transition-state theory on r2SCAN+rVV10 run on methyl-functionalized amorphous SiO2 (model of SiOCH) with 2.8 Si-CH3/nm² and 1.4 OH/nm², reaction Ru(tmm)(CO)3 → Ru(tmm)(CO)2* + CO (Ru(tmm)(CO)3 = tricarbonyl(trimethylenemethane)ruthenium) at a full inhibitor layer of methanesulfonic acid (bound by MeSO3H + OH* → CH3SO3* + H2O; 0.7 per nm²), A = 1.45 nm², P = 10 Pa (remark: not checked against measurements; one patch of a glass that a learned potential made; the slab may have a lower form; with estimated vibrations) finished: Arrhenius activation energy of the surface reaction starting from the adsorbed state at 250 °C = 1.80 eV, log10 of the forward prefactor in s⁻¹ at 250 °C, with the adsorbed state as the initial state = 13.1, lg(k/s⁻¹) for the reaction starting from the adsorbed state, 250 °C = -4.3, lg(k_rev/s⁻¹), T = 250 °C = 10.9, Arrhenius desorption energy E_des of the gaseous product, T = 250 °C = 0.18 eV, log10(ν_des / s⁻¹) of the gaseous product at 250 °C = 14.0
transition-state theory on optB88-vdW//r2SCAN+rVV10 run on amorphous Si3N4 with 4.3 NH2 and 4.3 NH per nm², reaction N-H* + Ru(EtCp)2 → N-Ru(EtCp)* + EtCpH (Ru(EtCp)2 = bis(ethylcyclopentadienyl)ruthenium) at a full inhibitor layer of acetic acid (bound by AcOH + NH2* → C2H3O2* + NH3; 4.3 per nm²), 1.16 nm² cell, gas at 10 Pa (remark: not checked against measurements; a spectator ligand has slipped on or left its metal; its edge-sharing tetrahedra may be unusually reactive; one patch of a glass that a learned potential made; the slab has a lower form; with estimated vibrations) finished: Arrhenius activation energy of the surface reaction starting from the adsorbed state at 250 °C = 2.75 eV, lg(k/s⁻¹) for the reaction starting from the adsorbed state, 250 °C = -13.5, lg(k_rev/s⁻¹), T = 250 °C = 6.8, log10 of the reaction probability at 250 °C = -22.8